First-principles data

1. MnSO4 (110) surface (Cmcm), top layer O, then S and 2 O: r2SCAN+U outward displacement of the outermost O atoms relative to the slab centre -0.08 Å
2. Al2Cu2SeS3 (20-1) surface (C2), top layer Cu, then S, from the bulk band edges: hybrid DFT (HSE06) EA 3.20 eV
3. SnCuLa (10-10) surface (P63/mmc), top layer a half-occupied layer of La, then CuSn: DFT (r2SCAN) mean in-plane tensile surface stress 0.0 N/m
4. polar orthorhombic HfO2 (Pca21), scandium at the hafnium position adjacent to tantalum at the hafnium position (Sc_Hf–Ta_Hf): PBE0 (remark: some electrons of Sc_Hf–Ta_Hf(-4) may be the host's own) (4−/2−) CTL above the VBM 5.82 eV
5. InAs0.756P0.244 (F-43m), random solid solution: r2SCAN+rVV10 mixing enthalpy ΔH_mix 2.8 meV/atom, regular-solution interaction parameter 0.030 eV per shared site, ρ 5.41 g cm⁻³, (V − V_Vegard)/V_Vegard -0.1 %
6. GaAgGeO4 (100) surface (I-4), top layer O, then O and AgGaGe: DFT (r2SCAN) outward displacement of the outermost O atoms relative to the slab centre -0.08 Å
7. MgCo6P4 (P-6m2), (10-10) surface, ending in half a plane of Mg over 2 Co: DFT (r2SCAN) work function 3.78 eV
8. thortveitite (Sc2Si2O7) (C2/m), Cl on O's site, site 2c at 0 0 0.5: r2SCAN with HSE06 band edges luminescence band width at 300 K for capture of a hole by the defect with charge 0 0.68 eV